{"formula": "amorphous InGaZnO4 of low density (5.24 g/cm³)", "case": "O atom (bonded to 3 In and 1 Ga at 1.87 to 2.34 Å), defect-free, quenched sample 6", "xc": "r2SCAN with semicore states", "remark": "such values missed their lab check; a learned potential made the glass", "C_Q (e²qQ/h) of ¹⁷O [MHz]": 1.73}